DFT results

Task: estimate the r²SCAN+rVV10 result for ilmenite-type MgSnO₃ (space group R3̄, no. 148).
Answer: theoretical density 5.67 g cm⁻³, decomposition energy (negative if stable) 5 meV/atom and cohesive energy per atom 5.14 eV per atom

Q: What does r²SCAN+rVV10 give for B1 RbI?
A: The theoretical density is 3.62 g cm⁻³, the decomposition energy (negative if stable) is -283 meV/atom and the cohesive energy per atom is 2.85 eV per atom.
Experiment gives it a density of 3.55 g/cm³ (cubic, 298 K) and a cohesive energy of 125 kcal/mol, or 2.71 eV per atom (six-coordinate structure).